Calculated properties

## HfSiO4 (Cmmm)
DFT-PBEsol results
mean electron effective mass: 0.53 m_e

## orthorhombic TiGeO4 (#65), +1.6% (001) biaxial strain, out-of-plane dimension fixed
DFT-PBE results
energy relative to the unstrained cell: 5.892 meV/atom
mean in-plane stress, positive in tension: 5.958 GPa